Simulation summary

Q: What does transition-state theory on rev-vdW-DF2//r2SCAN+rVV10 give for the reaction RuO4 → RuO4* (in which the surface's Si-N bond parts) at a full inhibitor layer of butyltrihydroxysilane (bound by Si(nBu)(OH)3 + NH2* → SiC4H11O3* + NH3; 3.4 per nm²) on amorphous Si3N4 with surface densities of 4.3 NH2 and 4.3 NH per nm² (at a gas pressure of 10 Pa, in a 1.16 nm² simulation cell) (remark: not checked against measurements; a structure isn't fully relaxed; from a constrained structure, not a true saddle; its edge-sharing tetrahedra may be unusually reactive; its electronic state is in doubt; one patch of a glass that a learned potential made; the final products' energy is unknown; the slab has a lower form; with estimated vibrations)?
A: The log10 of the net rate per site in s⁻¹ at 150 °C, for this reaction in the absence of competing ones is -36.2, the log10 of the net rate per site in s⁻¹ at 250 °C, for this reaction in the absence of competing ones is -29.0 and the log10 of the net rate per site in s⁻¹ at 350 °C, for this reaction in the absence of competing ones is -24.1.

Q: What does transition-state theory on rev-vdW-DF2//r2SCAN+rVV10 give for the reaction O-[C4H12NSi]* + HfCp2Cl2 → O-Hf(C5H5)2Cl* + [C4H12NSi]Cl (HfCp2Cl2 = dichlorobis(cyclopentadienyl)hafnium) at a full inhibitor layer of bis(dimethylamino)dimethylsilane (bound by SiMe2(NMe2)2 + H* → SiC4H12N* + C2H7N; 2.1 per nm²) on amorphous SiO2 with 4.1 OH/nm² (at a gas pressure of 10 Pa, in a 1.45 nm² simulation cell) (remark: not checked against measurements; a higher saddle may lie on the way; one patch of a glass that a learned potential made; the slab has a lower form; with estimated vibrations)?
A: The log10 of the net rate per site in s⁻¹ at 150 °C, for this reaction in the absence of competing ones is -31.5, the log10 of the net rate per site in s⁻¹ at 250 °C, for this reaction in the absence of competing ones is -26.1 and the log10 of the net rate per site in s⁻¹ at 350 °C, for this reaction in the absence of competing ones is -22.4.

Q: What does transition-state theory on r2SCAN+rVV10 give for the reaction Ru(EtCp)2 → Ru(EtCp)* + EtCp* (Ru(EtCp)2 = bis(ethylcyclopentadienyl)ruthenium) at a full inhibitor layer of acetic acid (bound by AcOH → C2H3O* + O* + ½ H2; 3.9 per nm²) on clean (110) facet of Mo (at a gas pressure of 10 Pa, in a 1.54 nm² simulation cell) (remark: not checked against measurements; a product has no bond to the surface, and might desorb; from a constrained structure, not a true saddle; its electronic state is in doubt; the product can fall back, so it assumes a further step that takes 1 s; the top may be a constrained point on the way into the layer; with estimated vibrations)?
A: The log10 of the net rate per site in s⁻¹ at 150 °C, for this reaction in the absence of competing ones is -18.4, the log10 of the net rate per site in s⁻¹ at 250 °C, for this reaction in the absence of competing ones is -15.2 and the log10 of the net rate per site in s⁻¹ at 350 °C, for this reaction in the absence of competing ones is -14.3.

Q: What does transition-state theory on r2SCAN+rVV10 give for the reaction Ru(chd)(CO)3 → C9H7O3Ru* + H* (by C-H scission; Ru(chd)(CO)3 = tricarbonyl(1,3-cyclohexadiene)ruthenium) at a full inhibitor layer of acetic acid (bound by AcOH → C2H3O2* + ½ H2; 7.6 per nm²), less one molecule per cell, on bare Ru(0001) (1.57 nm² cell, gas at 10 Pa) (remark: not checked against measurements; a product has no bond to the surface, and might desorb; assumes that the H is carried off; with estimated vibrations)?
A: The log10 of the net rate per site in s⁻¹ at 150 °C, for this reaction in the absence of competing ones is -18.4, the log10 of the net rate per site in s⁻¹ at 250 °C, for this reaction in the absence of competing ones is -15.7 and the log10 of the net rate per site in s⁻¹ at 350 °C, for this reaction in the absence of competing ones is -13.7.

Q: What does transition-state theory on rev-vdW-DF2//r2SCAN+rVV10 give for the reaction HfCl4 → HfCl3* + Cl* at a full inhibitor layer of CF3COOH (bound by CF3COOH → C2O2F3* + ½ H2; 6.1 per nm²) on clean (111) facet of Cu (at a gas pressure of 10 Pa, in a 1.48 nm² simulation cell) (remark: not checked against measurements; the inhibitors move aside, over an unknown barrier; the top may be a constrained point on the way into the layer; with estimated vibrations)?
A: The log10 of the net rate per site in s⁻¹ at 150 °C, for this reaction in the absence of competing ones is -23.2, the log10 of the net rate per site in s⁻¹ at 250 °C, for this reaction in the absence of competing ones is -18.8 and the log10 of the net rate per site in s⁻¹ at 350 °C, for this reaction in the absence of competing ones is -15.7.

Task: estimate the transition-state theory on HSE06-D3(BJ)//r2SCAN+rVV10 result for the reaction Mo(C6H6)* + H2 → MoH(C6H6·H)* on amorphous Al2O3 (7.2 OH/nm²) after the reaction Mo(C6H6)2 → Mo(C6H6)* + C6H6 (at a gas pressure of 10 Pa, in a 1.11 nm² simulation cell) (remark: not checked against measurements; a lower path may exist; one patch of a glass that a learned potential made; the precursor's own reaction is doubtful; the product can fall back, so it assumes a further step that takes 1 s; the slab has a lower form; with estimated vibrations).
Answer: log10 of the net rate per site in s⁻¹ at 150 °C, for this reaction in the absence of competing ones -13.1, log10 of the net rate per site in s⁻¹ at 250 °C, for this reaction in the absence of competing ones -12.7, log10 of the net rate per site in s⁻¹ at 350 °C, for this reaction in the absence of competing ones -12.5 and log10 of the net rate per site in s⁻¹ at 450 °C, for this reaction in the absence of competing ones -12.3

Task: estimate the transition-state theory on ωB97M-V//r2SCAN+rVV10 result for the reaction O-[C5H13O2Si]* + Hf(NMe2)4 → O-Hf(NMe2)3* + [C5H13O2Si]NMe2* (Hf(NMe2)4 = tetrakis(dimethylamido)hafnium) at a full inhibitor layer of trimethoxy(propyl)silane (bound by Si(nPr)(OMe)3 + H* → SiC5H13O2* + CH4O; 2.3 per nm²), less one molecule per cell, on hydroxylated monoclinic ZrO2 (-111) surface with a bridging OH density of 4.5 nm⁻² (at a gas pressure of 10 Pa, in a 1.33 nm² simulation cell) (remark: not checked against measurements; from a constrained structure, not a true saddle; the product can fall back, so it assumes a further step that takes 1 s; the true top may be higher; with estimated vibrations).
Answer: log10 of the net rate per site in s⁻¹ at 150 °C, for this reaction in the absence of competing ones -27.7, log10 of the net rate per site in s⁻¹ at 250 °C, for this reaction in the absence of competing ones -22.4 and log10 of the net rate per site in s⁻¹ at 350 °C, for this reaction in the absence of competing ones -18.8

Q: What does transition-state theory on rev-vdW-DF2//r2SCAN+rVV10 give for the reaction C6H11O* + H* → C6H12O at a full inhibitor layer of 3-hexyne (bound by hexyne + H* → C6H11*; 2.7 per nm²) on amorphous TiO2 with 4.1 OH/nm² (supercell area of 1.46 nm²) (remark: r2SCAN+rVV10 missed its lab check on layers' densities and losses; one patch of a glass that a learned potential made; the loss may only thin the layer)?
A: The log10 of the net rate per site in s⁻¹ at 150 °C, for this reaction in the absence of competing ones is -3.0, the log10 of the net rate per site in s⁻¹ at 250 °C, for this reaction in the absence of competing ones is 1.3, the log10 of the net rate per site in s⁻¹ at 350 °C, for this reaction in the absence of competing ones is 4.1 and the log10 of the net rate per site in s⁻¹ at 450 °C, for this reaction in the absence of competing ones is 6.2.